Computed values

*CH₃CH₂C → *CH₃CHC + *H on RuAl(100) (Al-terminated); harmonic transition-state theory on RPBE//rev-vdW-DF2; log10 of the forward rate constant in s⁻¹ (200 °C): 7.0; log10 of the forward rate constant in s⁻¹ (300 °C): 8.1; log10 of the forward rate constant in s⁻¹ (400 °C): 8.8; log10 of the backward rate constant in s⁻¹ (300 °C, per site at unit coverages): 7.6
clean (2×2)-reconstructed InAs(111)B surface, reaction H2S(g) → SH* + H* (dissociative adsorption) at two atoms of one trimer (bare As and bare As), A = 1.92 nm² per surface cell; rev-vdW-DF2//r²SCAN+rVV10 (remark: r2SCAN+rVV10 missed its lab check on barriers; other bonds change too); reverse barrier: 0.19 eV
the gas-phase reaction MoCl4(OH) → MoCl3(OH) + Cl; ωB97M(2)//PBE0-D3(BJ); bond dissociation enthalpy at 298 K: 221.7 kJ/mol
β-Si₃N₄(0001) surface terminated with 6.0 OH nm⁻² and 6.0 NH nm⁻², bis(tert-butylimido)bis(dimethylamido)molybdenum adsorbed, A = 1.50 nm² per cell; transition-state theory on ωB97M-V//r²SCAN+rVV10 (remark: not checked against measurements; the slab has a lower form); Arrhenius activation energy of molecular desorption (250 °C): 1.04 eV; log10 of the rate constant of molecular desorption in s⁻¹ (150 °C): 8.0; log10 of the rate constant of molecular desorption in s⁻¹ (250 °C): 10.3; log10 of the rate constant of molecular desorption in s⁻¹ (350 °C): 11.9; log10 of the rate constant of molecular desorption in s⁻¹ (450 °C): 13.1
amorphous multicomponent oxide with In, Ga and Zn cations in a mole ratio of 4:2:3, O atom (bonded to 1 In, 1 Ga and 1 Zn; 3.17 Å from the defect) at an O vacancy (charge 0; the missing O was bonded to 1 In, 1 Ga and 1 Zn; nearest metals In at 1.4 Å, Zn at 1.9 Å, Zn at 2.7 Å, Ga at 3.1 Å and In at 3.4 Å); HSE06 on r²SCAN geometries (remark: such values missed their lab check; a learned potential made the glass); quadrupole coupling C_Q of ¹⁷O: 4.58 MHz
hydroxylated wurtzite ZnO(0001), OH_br density = 5.6 nm⁻² (br = bridging), reaction O-H* + SiH(NMe2)3 → O-SiH(NMe2)2* + HNMe2 (first ligand exchange), A = 1.08 nm² per surface cell; r²SCAN+rVV10 (remark: the polar slab has an unscreened field); zero-point correction to the activation barrier (from the adsorbed state): 0.05 eV; zero-point correction to the transition-state energy (relative to the separated reactants): 0.08 eV; zero-point correction to the adsorption energy before reaction: 0.04 eV; zero-point correction to the reaction energy (from the separated reactants to the separated products): 0.07 eV
amorphous multicomponent oxide with In, Ga and Zn cations in a mole ratio of 2:2:1, In atom (with a share of the trapped electrons; neighbours O at 2.11, 2.19, 2.22 and 2.24 Å; nearest metal In at 2.86 Å; 2.38 Å from the defect) at interstitial H (charge -1; as a hydroxyl; nearest metals Ga at 2.3 Å, In at 2.4 Å, In at 2.4 Å, Zn at 2.5 Å and Ga at 2.5 Å); HSE06 ΔSCF on r²SCAN geometries (remark: not checked against measurements; a learned potential made the glass; it may ionize in a larger cell; metals trap two of the electrons, and in HSE06 such forms are almost never as stable as charge +1; without the cell's charged background, about 0.2 eV higher per unit of positive charge); core-level In 3d binding-energy shift (relative to its element's mean in the defect-free film): -0.81 eV
aqueous Si(OH)2-O in the ring Si(OH)2O(Si(OH)2O)2, dash indicates the target bond, before onset of attack; B3LYP-D4/C-PCM; Si-O distance (bond to the leaving group): 1.641 Å